DFT-r2SCAN run on rock-salt hafnium carbide (#225), P = 4 GPa finished: mean density of states in a window of roughly ±0.2 eV centred on EF = 0.121 states/eV per atom, ħω_p (directional average) = 3.680 eV, direction-averaged ρλ = 27.74 10⁻¹⁶ Ω m²
DFT-PBEsol run on CdLi (#227), lattice parameters set to LiAl values finished: mean density of states in a window of roughly ±0.2 eV centred on EF = 0.293 states/eV per atom, mean Fermi velocity ⟨vF⟩ = 11.08 10⁵ m/s